Computed values

With r²SCAN shifted to the HSE06 gap, we obtain for Tl3Y(BO3)2 (No. 164) a RI at 589 nm (polarization ⊥ c) of 2.36 and an index of refraction for c-polarized light (589 nm) of 2.14. Calculations on Na2PdF5 (No. 12) with r²SCAN shifted to the HSE06 gap yield an index of refraction at 589 nm along a principal axis tilted 51° from a of 1.54, a refractive index n for 589 nm light polarised at 15° to the c axis of 1.57 and a refractive index nb at 589 nm of 2.86.